First-principles data

crystal	symmetry	system	functional	remark	result
gas-phase dissociative electron attachment e⁻ + Sc(MeCp)2 → Sc(MeCp)⁻ + MeCp	-	-	r²SCAN-D4//ωB97X-D3(BJ)	not checked against measurements	thermodynamic threshold (T = 0 K) 3.71 eV
(110)-oriented Si with an otherwise H-saturated surface	-	reaction GeH3SiH3(g) → GeH3* + SiH3* (dissociative adsorption) at two bonded surface atoms (bare Si and bare Si), 1.25 nm² cell	transition-state theory on HSE06-D3(BJ)//r²SCAN+rVV10 with a CCSD(T) cluster correction	r2SCAN+rVV10 missed its lab check on barriers; a lower path may exist	log10(k/s⁻¹) from the adsorbed state at 800 °C 8.1; log10(k/s⁻¹) from the adsorbed state at 1000 °C 8.8
the aqueous equilibrium [In(SO4)(H2O)5]⁺ ⇌ [In(SO4)(OH)(H2O)4] + H⁺	-	ligand, in any protonation state: sulfate	ωB97M-V/SMD//B3LYP-D4 with no outer waters and a literature proton hydration energy	this method missed its lab check; the method's mean absolute error on like measurements is 4.1 log units	ionisation constant pKa at 25 °C 0.3; Δ$_r$G° at 25 °C 1.5 kJ mol⁻¹
amorphous HfO2 with 6.7 F per nm²	-	etch step *HfF5 + HCl(g) → *HfF5-Cl + H (on 1 O) (HCl splitting its H-Cl bond), at a site where one Hf atom starts bonded to F at 1.89, F at 2.06, F at 2.09, F at 2.15, F at 2.16, O at 1.96 Å, 1.19 nm² cell	transition-state theory on HSE06-D3(BJ)//r²SCAN+rVV10	not checked against measurements; one patch of a glass that a learned potential made; one site of one small amorphous model; the surface is metastable, as it has a lower form	log10 of the rate per vacant site in s⁻¹ for barrier crossing from the gas phase, 1 Torr and 25 °C 2.7; log10 of the rate per vacant site in s⁻¹ for barrier crossing from the gas phase, 1 Torr and 250 °C 2.5; log10 of the rate per vacant site in s⁻¹ for barrier crossing from the gas phase, 1 Torr and 600 °C 2.5; log10(k/s⁻¹) from the adsorbed state at 25 °C 5.5; log10(k/s⁻¹) from the adsorbed state at 250 °C 8.1; log10(k/s⁻¹) from the adsorbed state at 600 °C 9.4
added hydrogen atom in amorphous TaN	-	mean over cells, without zero-point energy	RPBE on rescaled r²SCAN geometries	not checked against measurements; for H in metallic glasses such barriers are mostly above the measured ones; a learned potential made the glass	E$_a$ for permeation from H$_2$(g) per atom 1.05 eV; activation energy for diffusion 1.22 eV
AlH(CH$_3$)Cl* on γ-TiAl(110) with Al termination	-	-	RPBE//rev-vdW-DF2	the same calculation in rev-vdW-DF2 missed its lab check	E$_{ad}$ (negative = bound) -1.19 eV; formation energy w.r.t. Al(s) + CH$_4$(g) + HCl(g) + H$_2$(g) -1.18 eV
low-density non-crystalline InGaZnO$_4$ (mass density 4.75 g/cm³)	-	O atom (neighbours Ga at 1.94 Å (which has 4 O), In at 2.10 Å (4 O), In at 2.11 Å (5 O); 3.02 Å from the defect) at an O vacancy (charge +1; the missing O was bonded to 3 In; nearest metals In at 1.8 Å, In at 2.0 Å, In at 2.2 Å, Zn at 3.2 Å and Zn at 3.4 Å)	HSE06 on r²SCAN geometries	not checked against measurements; a learned potential made the glass; this form is never the stable one in HSE06	¹⁷O isotropic hyperfine coupling constant -67.6 MHz; principal ¹⁷O HFCC (smallest in magnitude) -54.9 MHz; principal ¹⁷O hyperfine coupling constant of intermediate magnitude -55.6 MHz; ¹⁷O hyperfine principal value (largest in magnitude) -92.2 MHz
ZnO	P6$_3$mc, #186	wurtzite structure, in tension along [2-1-10], other stresses relaxed	r²SCAN	-	shortest interatomic distance d(Zn–O) at the highest stress for pairs that were neighbours before straining 2 Å; max. Zn-O interatomic distance at max. stress (zero-strain neighbor list) 2.03 Å
gas-phase dissociative electron attachment e⁻ + Ga(CH2Ph)Cl2 → Ga(CH2Ph)Cl⁻ + Cl	-	-	PBE0-D3(BJ)//ωB97X-D3(BJ)	not checked against measurements	thermodynamic threshold (T = 0 K) 2.07 eV
model native oxide of Cu: Cu$_2$O(100), bridging OH coverage 5.6 per nm²	-	reaction Ru(tmm)(CO)3 → Ru(tmm)(CO)2* + CO (Ru(tmm)(CO)3 = tricarbonyl(trimethylenemethane)ruthenium) at a full inhibitor layer of (dimethylamino)trimethylsilane (bound by SiMe3(NMe2) + H* → SiC3H9* + C2H7N; 2.8 per nm²), 1.43 nm² cell	optB88-vdW//r²SCAN+rVV10	not checked against measurements; from a constrained structure, not a true saddle	apparent barrier (transition state vs. separated reactants) 3.43 eV; E$_{TS}$ − E$_{IS}$, with the adsorbed state as initial state (IS) 3.88 eV; inhibitor-induced shift in transition-state energy (inhibited minus uninhibited surface, each at its best site) 2.77 eV
gas-phase dissociative electron attachment e⁻ + La(iPrCp)2 → La(iPrCp)⁻ + iPrCp	-	-	PBE0-D3(BJ)//ωB97X-D3(BJ)	not checked against measurements	thermodynamic threshold (T = 0 K) 3.57 eV
parallel-stacked bilayer BN sliding from the Ab Bc to the Ab Ca configuration	-	at -1% biaxial strain, sites lettered from the bottom, anions in capitals	LDA	not checked against measurements	2D stiffness coefficient C11 of a single layer 318.5 N/m; 2D stiffness coefficient C12 of a single layer 84.0 N/m
non-crystalline Ga-Zn oxide of metal composition Ga:Zn = 1:5	-	O atom (bonded to 1 Ga and 3 Zn; 2.80 Å from the defect) at an O vacancy holding one H (charge -1; as H on metal; the missing O was bonded to 1 Ga and 3 Zn; nearest metals Zn at 1.4 Å, Zn at 1.9 Å, Zn at 2.0 Å, Ga at 2.3 Å and Zn at 3.3 Å)	r²SCAN	such values missed their lab check; a learned potential made the glass; it may ionize in a larger cell; metals trap two of the electrons, and in HSE06 such forms are almost never as stable as charge +1	¹⁷O NMR quadrupolar coupling parameter C_Q 2.46 MHz; EFG asymmetry parameter η 0.85
Ru$_2$Al$_3$	I4/mmm, #139	paired Ru and Al vacancies	RPBE	not checked against measurements; uses lower magnetic states in which it wasn't relaxed	pair binding energy for Al vacancy and Ru vacancy (positive if bound) 0.66 eV
process SiS(g) + e⁻ → Si(g) + S⁺(g) + 2e⁻	-	-	r²SCAN-D4//ωB97X-D3(BJ)	not checked against measurements	thermodynamic threshold (T = 0 K) 16.62 eV
corundum (Al$_2$O$_3$)	-	As$_\text{O}$, charge 0, spin 1/2, about C2 symmetry, nucleus: Al with 5 O at 1.76 to 2.17 Å and 1 As at 2.15 Å, 2.15 Å from the atom with the most spin, mean of 2 alike	r²SCAN on HSE06 geometries	the isotropic part lacks core polarization	isotropic component of the aluminum-27 hyperfine interaction -26.3 MHz; ²⁷Al dipolar hyperfine coupling b (A$_∥$ = a$_{iso}$ + 2b) 0.97 MHz
decomposition of surface-bound CH$_3$CH$_2$OH to surface-bound CH$_3$CHOH and H on Ir(111) with 11.6 coadsorbed F atoms per nm²	-	1.03 nm² cell	rev-vdW-DF2	not checked against measurements	surface reaction energy ΔE, each adsorbate in its own cell -0.08 eV
single-silanol-terminated (101) surface of α-cristobalite SiO$_2$ with a hydroxyl density of 4.9 nm⁻²	-	etch step (*O)3Hf(OH) + HF(g) + H2O(g) → (*O)3HfF + H2O(g) + H2O(g) (HF replacing OH, with H2O as the proton's relay; Hf in place of the reacting Si atom), 1.63 nm² cell	r²SCAN+rVV10	not checked against measurements; a lower adsorbed state, with the proton already passed, may exist	simultaneous adsorption energy of both reactant molecules (below zero when bound) -1.75 eV
(111) TiSi$_2$ surface	Fddd, #70	outer planes as cut: Ti/Ti/Si/Si at depths of 0.0/0.9/1.3/2.2 Å, axes: 4.8 × 8.3 × 8.5 Å	RPBE//rev-vdW-DF2	not checked against measurements	γ$_{surf}$ (at mid-range chemical potentials) 3.05 J m-2
antiparallel bilayer of CdI2-type ZnCl2 on H-MoTe2 in AbA BaC stacking	-	sites lettered from the bottom, anions in capitals, strained to a common lattice	rev-vdW-DF2	not checked against measurements	VB edge position relative to E$_{vac}$ on the upper side -4.979 eV; E$_C$ − E$_{vac}$,top -3.852 eV
Si-N bond-breaking reaction in wet etching of silicon nitride (modeled as a SiF$_3$-NHSiH$_3$ cluster) by aqueous HF$_2$⁻ with NH$_4$⁺	-	3 further explicit waters, etchant at 1 mol/L, its parts already together, associative path	PBE0-D3(BJ)/SMD//B3LYP-D4	this method missed its lab check; the change with temperature is unreliable; rough, as its top isn't a saddle; ωB97M-V's Si-N barriers are far below those from measured etch rates	log10(k$_{Eyring}$/s⁻¹) per bond at 80 °C with 1 mol/L pre-associated etchant 7.4
Σ57 (445)[1-10] symmetric tilt grain boundary in CsCl-type RhAl	-	-	PBEsol	not checked against measurements; a lower structure may exist	ideal work of separation 3.32 J m-2
hydrolysis of the Ge–O bond of Ge(OH)$_2$F-OSiH$_3$ (a cluster model of SiGe oxide) in aqueous solution	-	3 further explicit waters, in pure water, associative path	LC-ωPBE-D3(BJ)/SMD//B3LYP-D4	this method missed its lab check	Gibbs energy of activation at 25 °C taken as the largest increase from the reactants or any preceding minimum 29.9 kJ mol⁻¹; log10 k (Eyring, per bond, k in s⁻¹, 25 °C, pure water) 7.6
AlN	-	Co$_\text{i}$	DD-RSH-CAM	a lower state may be missing; this method missed its lab check on levels	0–0 transition energy for electron capture starting from charge state +2 3.62 eV; relaxation energy for electron capture in charge state +2 0.81 eV; average phonon energy for electron capture in charge state +2 89 meV; lower-bound Huang-Rhys factor for capture of an electron by the defect with charge +2 9.1; classical electron capture barrier for charge state +2 2.44 eV; photoluminescence peak energy for radiative recombination of a conduction-band electron with the defect in charge state +2 2.81 eV